Crystal & Space group & Theory & Result \\
\hline
Gd3CNH2 & P-3m1 & r²SCAN+rVV10 & magnetic moment 3.00 μB per atom \\
K₂TiAs₂ & Ibam, orthorhombic & GGA-PBE & density 2.85 g/cm³; energy above competing phases -32 meV/atom; cohesive energy 3.25 eV/atom \\
ZnGaTiN3 & R3m & r²SCAN & volume 10.9 Å³ per atom \\
Th₅Mn₂Fe₄Si₆ & I4mm, tetragonal & r²SCAN & formation energy -0.54 eV per atom \\
K2CaCdAs2 & Ibam & HSEsol & volume 29.5 Å³ per atom \\
FeVOF6 & P21 & r²SCAN+rVV10 & volume 13.5 Å³ per atom \\
Si₂O₃Br₂ & I2₁3, cubic & r²SCAN & formation energy -2.22 eV per atom \\
ordered HgI₀.₅Br₁.₅ & Pmc2₁, orthorhombic & r²SCAN+rVV10 & magnetic moment 0.00 μB per atom \\